First-principles data

r2SCAN+rVV10 predicts that a surface Ge atom (bonded to H and 2 Ge, and to O of the adsorbate; level with the adsorbate-free surface's top heavy atom) beside reacted MoO2Cl2 (inserted into a surface Ge-Ge bond) on H-terminated Ge(100)-(2×1) (one H per dimer atom) (surface coverage 0.78 nm⁻²) (remark: other products may be lower) has a bond length Ge-H of 1.54 Å, a shortest bond length Ge-Ge of 2.43 Å, a longest bond length Ge-Ge of 2.44 Å and a bond length Ge-O (to the adsorbate) of 1.84 Å.
HSE06 (partly with r2SCAN force constants) + T-matrix and Boltzmann transport predicts that La on Be's site in wurtzite BeO (P63mc) (charge +1, no free-carrier scattering, 1e20 defects/cm³, averaged over directions) (remark: the same calculation in r2SCAN missed its lab check on dopants that give free carriers; the defect's scattering is probably a little low) has a reduction of the lattice thermal conductivity at 300 K of 69 % and an added thermal resistivity at 300 K of 5.8 m K/kW.
DFT-r2SCAN predicts that Si_In–Ti_In in cubic indium oxide (charge +2, C1 symmetry, local vibrational mode: the 4th highest of 5 found about its light atoms, mostly of atoms other than the defect's Si) has a share of the mode's kinetic energy (on an O 1.69 Å from the defect's Si, the lower in share of 2 such) of 0.05, a share of the mode's kinetic energy (on a nearby Ti) of 0.03 and a share of the mode's kinetic energy (on a nearby O, the 3rd highest in share of 3 such) of 0.03.
DFT-r2SCAN predicts that an O atom (bonded to 4 Zn; 3.48 Å from the defect) at interstitial H (charge +1; as a hydroxyl; nearest metals Zn at 2.4 Å, Zn at 2.5 Å, Zn at 2.6 Å, Ga at 2.9 Å and Zn at 3.2 Å) in a-In–Ga–Zn–O with cation ratio In:Ga:Zn = 2:1:3 (remark: such values missed their lab check; a learned potential made the glass; includes a lasting rearrangement of the glass) has a quadrupole coupling C_Q of ¹⁷O of 2.62 MHz and a field-gradient asymmetry η of 0.38.
DD-RSH-CAM predicts that the F_i defect in Al8SbAs7 (No. 216) (atomically ordered alloy) (remark: a lower state may be missing; this method missed its lab check) has a highest stable charge of 1 e and a lowest stable charge of -1 e.
HSE06 ΔSCF on r2SCAN+rVV10 geometries predicts that a Cl atom (in Cl3Ta; bonded to Ta) of the adsorbed product of the step O-H* + O-TaCl4* → (O)2TaCl3* + HCl (earlier: TaCl5 binds at O-H and loses Cl as HCl) on hydroxylated α-Al2O3(0001) surface with 15.3 bridging OH groups per nm² (surface coverage 0.73 nm⁻²) (remark: not checked against measurements; the product may have lower forms) has a core-level Cl 2p3/2 binding-energy shift (relative to Cl bonded to Ta in gaseous TaCl5, a mean over 5 such atoms) of -2.72 eV.
DFT-r2SCAN gives a Zn atom (bonded to 4 O at 1.96 to 2.00 Å) in amorphous oxide of Ga and Zn in the atomic ratio 5:1 (defect-free, melt-quenched sample 5) (remark: such values missed their lab check; a learned potential made the glass) a quadrupole coupling C_Q of ⁶⁷Zn of -8.5 MHz and a field-gradient asymmetry η of 0.35.
PBEsol + harmonic transition-state theory on rescaled r2SCAN geometries and vibrations predicts that I hopping between interstitial positions in Ni2Al3 intermetallic (No. 164) (I on the Al site with that Al atom displaced, slowest direction, in the (001) plane) (remark: not checked against measurements; the lowest interstitial has a host atom off its site, which may take a high barrier to reach; in the undisturbed crystal it would dissolve less, bind to vacancies much more strongly and perhaps move faster; one saddle of the network is mostly a move of host atoms, with an assumed prefactor; most of the impurity would be trapped at vacancies, so a measured diffusivity would be lower; reaching this path from the most stable site may cost more) has a log10 of the diffusivity in m²/s (100 °C) of -23.7, a log10 of the diffusivity in m²/s (400 °C) of -16.3, a log10 of the diffusivity in m²/s (800 °C) of -12.9, an activation energy of diffusion (Arrhenius slope at 400 °C) of 1.21 eV and a log10 of the diffusion prefactor D0 in m²/s (400 °C) of -7.2.
LDA on r2SCAN+rVV10 geometries predicts that (0001)-oriented wurtzite Al0.67Sc0.33N between shorted (111)-oriented nickel electrodes (MFM stack with abrupt interfaces, single-domain FE of 8 cation layers, lower-fraction cation in ordered zigzag chains, FCC nickel strained to the FE lattice) (remark: not checked against measurements) has an out-of-plane electric field in the film (negative if it opposes the polarization) of 0.5 MV/cm.
rev-vdW-DF2 predicts that interstitial boron just below the aluminum-terminated (110) surface of Al3Ti (energetically most favourable site 2.15–5 Å into the slab, at 1.4 B atoms per square nanometre) (remark: this method missed its lab check on pure metals) has an absorption energy (B taken from gaseous BH3 minus 3/2 H2, negative if exothermic) of -0.25 eV and an energy relative to B on the surface of -0.51 eV.
ωB97M-V/C-PCM//B3LYP-D4 gives the aqueous-phase reaction in which peroxyacetic acid oxidizes the Ge-Ge bond of the germanium model cluster Ge(GeH3)(OH)F-GeH3 (3 more waters included explicitly, 1 mol dm⁻³ etchant, oxidation proceeds stepwise) (remark: this method missed its lab check; probably too high, as this functional overestimates saddles with a long O-O bond) a Gibbs energy of the second transition state relative to the separated reactants (Ge-O forms, Ge-Ge breaks, O-O breaks and H transfer, 25 °C) of 107.9 kJ/mol.
DFT-HSE06 predicts that Au on Al's site in wurtzite AlN (P63mc) (charge +2, spin 1, about C3v symmetry, nucleus: Au with 4 N at 2.07 to 2.10 Å, part of the defect, 2.09 Å from the atom with the most spin) has a net spin on the atom (in its Voronoi cell) of 0.406 electrons, a net s spin on the atom (in its PAW sphere) of -0.020 electrons, a net p spin on the atom (in its PAW sphere) of 0.116 electrons and a net d spin on the atom (in its PAW sphere) of 0.300 electrons.
r2SCAN+rVV10 gives Sr+Ge co-substituted AlN in the zinc blende structure (cation site fractions: Sr 8.33%, Ge 8.33%) (zero pressure, one Al40Sr4Ge4N48 SQS) (remark: not checked against measurements) a lattice constant a of 4.463 Å.
HSE06 ΔSCF on r2SCAN geometries predicts that an In atom (neighbours O at 2.02, 2.02, 2.07 and 2.16 Å; nearest metal Ga at 2.99 Å; 2.36 Å from the defect) at an O vacancy (charge +2; the missing O was bonded to 2 In, 1 Ga and 1 Zn; nearest metals Zn at 2.3 Å, Ga at 2.3 Å, In at 2.4 Å, In at 2.4 Å and Zn at 3.7 Å) in amorphous InGaZnO4 generated with a cooling rate of 3 K/ps (remark: not checked against measurements; a learned potential made the glass; without the cell's charged background, about 0.2 eV higher per unit of positive charge) has a core-level In 3d binding-energy shift (relative to its element's mean in the defect-free film) of 0.31 eV.
PBEsol on r2SCAN+rVV10 geometries predicts that an isolated slab with 6 metal-atom layers built from bulk P21/c Hf0.5Zr0.5O2 in the (001) orientation (Hf and Zr in alternate planes, 2×1 cell, bare, doped with 1 N for O and 1 F for O per 53 Å² cell, dopants in the outermost cation layer at the face with the lower vacuum level before doping) (remark: the same calculation in r2SCAN+rVV10 missed its lab check) has a segregation energy from the film's middle (negative if favorable) of -0.903 eV per N.
PBEsol on rescaled r2SCAN geometries predicts that a free-standing (0001) nanofilm (thickness 1.08 nm) of osmium (Os) (No. 194) (5-atomic-layer slab, ordered O adsorption on the top side at a coverage of 7.7 × 10¹⁴ atoms/cm²) has a density of states at the Fermi level (per atom of the conductor) of 0.758 states/(eV atom).
PBEsol ΔSCF on r2SCAN+rVV10 geometries predicts that an O atom (bonded to Mo) of intact adsorbed MoOCl4 on clean m-ZrO2(-111) (surface coverage 0.75 nm⁻²) (remark: its lab check passed, but had no case like this; partly dissociated, with a bond stretched by over 18%) has a core-level O 1s binding energy (from the vacuum level of the adsorbate-free surface, calibrated to one measured line) of 536.60 eV and a core-level O 1s binding-energy shift (relative to the substrate's own line) of 1.26 eV.
DFT-HSE06 gives the Ce_Al defect in scandium aluminum nitride ScAl7N8 (No. 8) (alloy with ordered site occupancy, 2a crystallographic site with 4 adjacent nitrogen atoms, 1.91 Å away on average) (remark: not checked against measurements) an emission width at 300 K (electron capture at charge +1) of 0.59 eV.
B2GP-PLYP-D3(BJ)//ωB97X-D3(BJ) predicts that the gas-phase dissociative electron attachment e⁻ + Cu(acac)(NMe3) → Cu(acac)⁻ + NMe3 (acac: acetylacetonato) (remark: not checked against measurements) has a thermochemical threshold energy at 0 K of 1.12 eV.
DFT-HSE06 gives interstitial Co in Pb2ZrTiO6 (R3m) a distance from the Co atom to its nearest neighbour, O (charge +5) of 1.79 Å, a distance from the Co atom to its nearest neighbour, O (charge +3) of 1.85 Å, a distance from the Co atom to its nearest neighbour, O (charge +2) of 2.00 Å, a distance from the Co atom to its nearest neighbour, O (charge +1) of 2.08 Å, a distance from the Co atom to its nearest neighbour, O (charge 0) of 2.09 Å and a distance from the Co atom to its nearest neighbour, O (charge -1) of 2.11 Å.
HSE06 on r2SCAN geometries predicts that cubic BN (F-43m) with Se on 6.25% of the N sites (5.3×10²¹ cm⁻³) (periodic array of neutral dopants, at the undoped r2SCAN lattice, no spin-orbit coupling) (remark: not checked against measurements) has a Fermi level above the conduction band edge (undoped host with as many electrons in rigid bands) of 1.160 eV and a density of states at the Fermi level (undoped host with as many electrons in rigid bands) of 7.8e+21 per eV per cm³.
DFT-r2SCAN gives the Ir_Si defect in silicon (Si) (q = -1) (remark: rough, as its electronic state depends on the k-points) a displacement of Ir from the lattice site of 0.21 Å.
harmonic transition-state theory on rev-vdW-DF2 predicts that the reaction Co(acac)2* → Co(CH3C(O)CHC(CH2)O)(acac)* + H* on Co/Si-terminated CoSi(100) precovered with 14.1 Si per nm² (1.56 nm² cell, acac: acetylacetonate) (remark: this method missed its lab check on clean surfaces' barriers; the surface itself rearranges; an adsorbed state may be short-lived; may be too fast, as any rise to the separated fragments isn't counted) has a log10 of the forward rate constant in s⁻¹ (200 °C) of 0.4, a log10 of the forward rate constant in s⁻¹ (300 °C) of 2.4 and a log10 of the forward rate constant in s⁻¹ (400 °C) of 3.9.
LAK ΔSCF on r2SCAN geometries gives an O atom (neighbours Zn at 1.94 Å (which has 4 O), Zn at 1.99 Å (4 O), In at 2.11 Å (5 O), In at 2.30 Å (5 O); 2.43 Å from the defect) at an O vacancy holding one H (charge +1; as H on metal; the missing O was bonded to 2 In and 2 Zn; nearest metals Zn at 2.0 Å, In at 2.2 Å, Zn at 2.3 Å, In at 2.4 Å and In at 2.8 Å) in amorphous oxide of In and Zn in the atomic ratio 1:5 (remark: not checked against measurements; a learned potential made the glass; without the cell's charged background, about 0.2 eV higher per unit of positive charge) a core-level O 1s binding-energy shift (relative to its element's mean in the defect-free film) of 0.33 eV.